Simulation summary

N occupying the oxygen site in underdense a-InGaZnO₄ (ρ = 4.75 g cm⁻³), averaged across sites by DD-PBE0 (remark: a learned potential made the glass; not checked against measurements, and a related check on crystals missed; the sites that gave a value needn't be typical) => ΔE for filling V_O with ½N₂ (q = +2 → -1, E_F = E_CBM, negative if favorable) -2.30 eV